Calculated properties

compound, space group, method, field gradient Vzz (In) [×10²¹ V/m²], field gradient's asymmetry (In), quadrupole coupling size (In) [MHz], highest NQR line (In) [MHz], field gradient Vzz (Sb) [×10²¹ V/m²], field gradient's asymmetry (Sb)
AsCa2InSb, P21/m, r2SCAN+rVV10, -4.94, 0.42, 92.1, 15.1, -30.3, 0.53